First-principles data

HfO2-on-SiO2 dielectric stack on the (001) surface of silicon, Hf atom (bonded to 5 O at 1.96 to 2.27 Å; 2.9 Å from the defect's centre; 0.9 Å into the amorphous SiO2 from the SiO2/HfO2 interface nearest the channel's upper face) at an O vacancy (charge +2; 0.5 Å into the amorphous SiO2 from the SiO2/HfO2 interface nearest the channel's upper face) in a stack | HSE06 (remark: one small model of the interface; includes a wider rearrangement of the stack; the defect has rebonded away from its first site) | Hf IAO charge (ground state): 1.71 e
orthorhombic Hf0.5Zr0.5O2(100) on amorphous SiO2, Hf atom (bonded to 1 H at 1.96 Å and 6 O at 1.97 to 2.80 Å; bonded to the added H; 1.3 Å into the orthorhombic Hf0.5Zr0.5O2 from the interface) at an O vacancy with added 2 H (charge 0; 0.3 Å into the amorphous SiO2 from the interface) in a stack | HSE06 (remark: one small model of the interface; the alloy is an ordered stand-in; atoms move off their sites) | Hf IAO charge (ground state): 1.50 e
a-HfO2-coated a-InGaZnO4, Hf atom (bonded to 7 O at 1.93 to 2.40 Å; bonded to the added O; 3.9 Å into the amorphous HfO2 from the interface) at interstitial O (charge +1; spin moment 1 μB; 4.2 Å into the amorphous HfO2 from the interface) in a stack | HSE06 (remark: one small model of the interface; includes a wider rearrangement of the stack; atoms move off their sites) | Hf IAO charge (ground state): 1.56 e